Simulation summary

HSE06 predicts that Mn on Si's site in diamond cubic Si (Fd-3m) (in its lowest form at each charge) (remark: a charge isn't stable at this strain) has an ε(-1/-2) − E<sub>VBM</sub> at -2% (001) biaxial strain, lowest-energy orientation of 1.009 eV and an ε(-1/-2) − E<sub>VBM</sub> at +2% (001) biaxial strain, lowest-energy orientation of 0.957 eV.